DFT results

When K2SrNb6F18 [R-3] is calculated with r2SCAN meta-GGA, the mean Bader charge on potassium atoms is 0.93 e, the mean Bader charge on strontium atoms is 1.74 e, the mean Bader charge on niobium atoms is 1.67 e and the mean Bader charge on fluorine atoms is -0.76 e. When hafnium dodecaboride [Fm-3m] is calculated with r2SCAN meta-GGA, the mean Bader charge on hafnium atoms is 2.08 e and the mean Bader charge on boron atoms is -0.17 e. We ran r2SCAN+U on CoLi2P2O7 [C2/c] and found that its mean Bader charge on lithium atoms is 0.91 e, its mean Bader charge on cobalt atoms is 1.44 e, its mean Bader charge on phosphorus atoms is 3.88 e and its mean Bader charge on oxygen atoms is -1.57 e. We ran r2SCAN+rVV10 on Al2CaTe4 [P4/nbm] and found that its mean Bader charge on calcium atoms is 1.52 e, its mean Bader charge on aluminum atoms is 1.99 e and its mean Bader charge on tellurium atoms is -1.38 e. We ran r2SCAN meta-GGA on YbOsB4 [Pbam] and found that its mean Bader charge on ytterbium atoms is 1.55 e, its mean Bader charge on osmium atoms is -0.01 e and its mean Bader charge on boron atoms is -0.39 e. When SrCa8Ag6 [R-3] is calculated with r2SCAN meta-GGA, the mean Bader charge on strontium atoms is 1.23 e, the mean Bader charge on calcium atoms is 1.26 e and the mean Bader charge on silver atoms is -1.89 e. We ran r2SCAN meta-GGA on MgLi2N2H2 [Pbcn] and found that its mean Bader charge on lithium atoms is 0.87 e, its mean Bader charge on magnesium atoms is 1.68 e, its mean Bader charge on nitrogen atoms is -1.98 e and its mean Bader charge on hydrogen atoms is 0.27 e. We ran r2SCAN+rVV10 on Rb3PCl6 [P21/c] and found that its mean Bader charge on rubidium atoms is 0.87 e, its mean Bader charge on phosphorus atoms is 1.22 e and its mean Bader charge on chlorine atoms is -0.64 e. When NaMnO2 [Pmmn] is calculated with r2SCAN+U, the mean Bader charge on sodium atoms is 0.87 e, the mean Bader charge on manganese atoms is 1.76 e and the mean Bader charge on oxygen atoms is -1.31 e. We ran r2SCAN+rVV10 on gray selenium and found that its mean Bader charge on selenium atoms is 0.00 e. We ran r2SCAN meta-GGA on Ti4TaC4 [I4/m] and found that its mean Bader charge on titanium atoms is 1.65 e, its mean Bader charge on tantalum atoms is 1.23 e and its mean Bader charge on carbon atoms is -1.96 e. When Pd2SrP2 [I4/mmm] is calculated with r2SCAN meta-GGA, the mean Bader charge on strontium atoms is 1.40 e, the mean Bader charge on palladium atoms is -0.22 e and the mean Bader charge on phosphorus atoms is -0.48 e. When sodium hydroxide [Pbcm] is calculated with r2SCAN meta-GGA, the mean Bader charge on sodium atoms is 0.87 e, the mean Bader charge on oxygen atoms is -1.38 e and the mean Bader charge on hydrogen atoms is 0.51 e. When In4Ag3PdSr2 [P-4m2] is calculated with r2SCAN meta-GGA, the mean Bader charge on strontium atoms is 1.43 e, the mean Bader charge on palladium atoms is -0.84 e, the mean Bader charge on silver atoms is -0.71 e and the mean Bader charge on indium atoms is 0.02 e. When GaSbS3 [P21/c] is calculated with r2SCAN+rVV10, the mean Bader charge on gallium atoms is 1.35 e, the mean Bader charge on antimony atoms is 1.28 e and the mean Bader charge on sulfur atoms is -0.88 e. We ran r2SCAN meta-GGA on SnAu5Ge [P4/mmm] and found that its mean Bader charge on gold atoms is -0.27 e, its mean Bader charge on tin atoms is 0.80 e and its mean Bader charge on germanium atoms is 0.57 e. We ran r2SCAN meta-GGA on SrFeGa3 [Pm-3m] and found that its mean Bader charge on strontium atoms is 1.29 e, its mean Bader charge on iron atoms is -0.38 e and its mean Bader charge on gallium atoms is -0.30 e. When C6H16Cl4N4Pt [P21/c] is calculated with r2SCAN+rVV10, the mean Bader charge on nitrogen atoms is -1.27 e, the mean Bader charge on hydrogen atoms is 0.19 e, the mean Bader charge on platinum atoms is 1.21 e, the mean Bader charge on carbon atoms is 0.44 e and the mean Bader charge on chlorine atoms is -0.46 e. We ran r2SCAN meta-GGA on lithium tantalate [Pnma] and found that its mean Bader charge on lithium atoms is 0.91 e, its mean Bader charge on tantalum atoms is 3.06 e and its mean Bader charge on oxygen atoms is -1.33 e. We ran r2SCAN+rVV10 on C24H38N6O4P2PdS4 [P-1] and found that its mean Bader charge on nitrogen atoms is -1.45 e, its mean Bader charge on hydrogen atoms is 0.06 e, its mean Bader charge on palladium atoms is 0.38 e, its mean Bader charge on carbon atoms is 0.28 e, its mean Bader charge on phosphorus atoms is 3.28 e and its mean Bader charge on oxygen atoms is -1.37 e. We ran r2SCAN meta-GGA on Co2ScCP [Cmcm] and found that its mean Bader charge on scandium atoms is 1.71 e, its mean Bader charge on cobalt atoms is 0.17 e, its mean Bader charge on carbon atoms is -1.35 e and its mean Bader charge on phosphorus atoms is -0.70 e. When Sn3Pt4MnLa2 [P-4m2] is calculated with r2SCAN meta-GGA, the mean Bader charge on lanthanum atoms is 1.65 e, the mean Bader charge on manganese atoms is 0.78 e, the mean Bader charge on platinum atoms is -1.37 e and the mean Bader charge on tin atoms is 0.47 e. We ran r2SCAN meta-GGA on Al4Ni2Sc5 [Pbam] and found that its mean Bader charge on scandium atoms is 1.40 e, its mean Bader charge on nickel atoms is -1.85 e and its mean Bader charge on aluminum atoms is -0.83 e. We ran r2SCAN meta-GGA on Sr7H12Cl2 [P-6] and found that its mean Bader charge on strontium atoms is 1.51 e, its mean Bader charge on hydrogen atoms is -0.74 e and its mean Bader charge on chlorine atoms is -0.85 e. We ran r2SCAN meta-GGA on Cu2IrSc3 [P-3m1] and found that its mean Bader charge on scandium atoms is 1.55 e, its mean Bader charge on iridium atoms is -2.35 e and its mean Bader charge on copper atoms is -1.15 e. When barium nitridoborate [P212121] is calculated with r2SCAN meta-GGA, the mean Bader charge on barium atoms is 1.50 e, the mean Bader charge on boron atoms is 2.05 e and the mean Bader charge on nitrogen atoms is -2.15 e. We ran r2SCAN meta-GGA on AgPtHf [P4/nmm] and found that its mean Bader charge on hafnium atoms is 1.85 e, its mean Bader charge on platinum atoms is -1.29 e and its mean Bader charge on silver atoms is -0.55 e. We ran r2SCAN+rVV10 on Sr2Ca3Sb4 [P21/c] and found that its mean Bader charge on strontium atoms is 1.39 e, its mean Bader charge on calcium atoms is 1.38 e and its mean Bader charge on antimony atoms is -1.73 e. When Ag2Au3Ga [C2/c] is calculated with r2SCAN meta-GGA, the mean Bader charge on silver atoms is 0.20 e, the mean Bader charge on gold atoms is -0.36 e and the mean Bader charge on gallium atoms is 0.68 e. When Al4Co5V [P4/mmm] is calculated with r2SCAN meta-GGA, the mean Bader charge on vanadium atoms is 0.99 e, the mean Bader charge on cobalt atoms is -1.76 e and the mean Bader charge on aluminum atoms is 1.95 e. When Zr4BBr6 [Pbam] is calculated with r2SCAN+rVV10, the mean Bader charge on zirconium atoms is 1.62 e, the mean Bader charge on boron atoms is -2.29 e and the mean Bader charge on bromine atoms is -0.70 e. When C10H15Cl2CrO [P-1] is calculated with r2SCAN+rVV10, the mean Bader charge on chromium atoms is 1.73 e, the mean Bader charge on hydrogen atoms is 0.05 e, the mean Bader charge on carbon atoms is -0.06 e, the mean Bader charge on oxygen atoms is -0.72 e and the mean Bader charge on chlorine atoms is -0.58 e.